DFT results

At the DFT-r2SCAN level, W3La2O12 (space group C2/c) shows an atomic volume of 15.2 A^3/atom.
According to DFT-PBEsol, Ag_Mg in V2MgO4 (space group I4_1/amd) (1 in every 4 substituted) (remark: not the ground state) has a D(E) averaged from about 0.4 eV below to about 0.4 eV above EF of 0.635 states/eV per atom, a spin polarization near EF of 77.77 %, a net spin magnetization integrated over the cell of 14.52 Bohr magnetons and a max. atomic spin moment ms of 1.462 Bohr magnetons.
According to DFT-r2SCAN, the (101) facet of Sc2Sb (space group P4/nmm) (7.3 Å thick) has a workfunction of 2.48 eV.
According to DFT-HSE06, a slab cut parallel to the (101) plane of Cu5AgPt4 (t_film ≈ 8 Å, surface ∥ parent {501}_tet) has a workfunction of 4.81 eV.
According to DFT (LDA), Sn substituting for Co (12-fold site) in Co2Al5 (space group P63/mmc) (1 in 8) has a D(E) averaged from about 0.4 eV below to about 0.4 eV above EF of 0.380 states/eV per atom.
According to HISS, the (010) facet of Cd3SSe2 (space group Cc) (19.1 Å thick) (remark: doubtful: it includes the strain energy of another functional's geometry) has a surface energy γ of 0.41 J/m².
At the DFT-r2SCAN level, Pb_Si (site 1 of 4) in Si2CGe (space group Pmc2_1) (1 in every 16 substituted) (remark: doubtful: the cell, or its vacuum, may be too small for this result) shows a D(E) averaged from about 0.4 eV below to about 0.4 eV above EF of 0.102 states/eV per atom.
At the HISS+SOC level, the (110) surface of CsBr2 (space group I4/mmm) (6.9 Å film) shows an ionization energy of 6.56 eV.
According to DFT-r2SCAN, the (100) facet of In2ScYN4 (space group I-4m2) (9.4 Å thick) has a surface energy γ of 0.99 J/m².
At the PET-OMAD-S (machine-learned potential) level, Cu4TiHf2Si4 (space group Immm) shows a formation energy from the elements of -0.54 eV per atom.
At the DFT-HSE06 level, Ba6S5Te (space group C2/m) shows a calculated width of the largest electronic gap close to EF of 2.802 eV and a calculated energy gap between occupied and unoccupied states of 2.802 eV.
According to DFT-HSE06, Al10GaInSb2As10 (space group Fmm2) has a calculated band gap Eg of 1.48 eV.
At the DFT (LDA) level, the (101) facet of Y2Ba3O6 (space group I4/mmm) (8.5 Å thick) (remark: doubtful: it includes the strain energy of another functional's geometry) shows a surface energy γ of 0.85 J/m².
At the DFT-r2SCAN level, the (100) facet of AlRu2P (space group Cmcm) (7.7 Å thick) shows a workfunction of 4.31 eV.
According to DFT-HSE06, the (001) surface of InSnSe3 (space group P-1) (21.6 Å film) has a calculated band gap Eg of 0.00 eV.
According to DFT-r2SCAN, the (100) facet of Rh2AsBi (space group P2_1/c) (7.6 Å thick) has a calculated band gap Eg of 0.00 eV.
At the revTPSS level, SnO2 (space group P6_222) (remark: doubtful: it includes the strain energy of another functional's geometry) shows a formation energy from the elements of -1.30 eV per atom. As measured, SnO2 (P42/mnm) has a formation enthalpy of -577.6 kJ/mol (298 K).
At the DFT-r2SCAN level, NiPtBa2 (space group R3m) shows a net spin moment of 0.04 μB/atom.
According to MACE-MPA-0 (machine-learned potential), neutral Va_Hf (site 2 of 2) in Ir12TiHf3 (space group P4/mmm) (32-atom simulation cell, with respect to the elemental phases) has a ΔEf of 5.67 eV.
According to DFT-r2SCAN, Sn_Bi in Bi2FeZr6 (space group P31m) (1 in every 6 substituted) (remark: doubtful: a reported test of magnetic order or of stability may not show what is said of it) has a length of lattice vector a of 7.881 angstrom, a c of 3.693 angstrom, a mean dopant–neighbour distance over the 9 closest atoms of 3.048 angstrom and a per-atom volume change ΔV/V0 of -0.031 %.
According to DFT-r2SCAN, Ge_B in SrB2PtO6 (space group R-3) (dopant: Ge, 7.14%) has a length of lattice vector a of 4.887 angstrom, a c of 16.94 angstrom, a mean dopant–neighbour distance over the 3 closest atoms of 1.782 angstrom and a per-atom volume change ΔV/V0 of 1.343 %.
At the DFT-HSE06 level, SnAg2SiTe4 (space group Fmm2) shows a calculated width of the largest electronic gap close to EF of 0.679 eV and a calculated energy gap between occupied and unoccupied states of 0.679 eV.
According to MS1, As_P (next to 4 N) in P4N6O (space group Pnnm) (1 in every 16 substituted) (remark: doubtful: it includes the strain energy of another functional's geometry) has a substitution energy of 3.32 eV.
At the DFT-HSE06 level, VNbO5 (space group Pnma) (remark: doubtful: it includes the strain energy of another functional's geometry) shows a formation energy from the elements of -2.67 eV per atom.